HgNiO2 (space group R-3m), double counting: following, kelvin: 600 by r2SCAN+DMFT at 600 K, paramagnetic => paramagnet's gap by DMFT 2.5 eV, paramagnet's largest lasting local moment along one axis by DMFT 1.86 μB, largest instantaneous local moment along one axis by DMFT 1.90 μB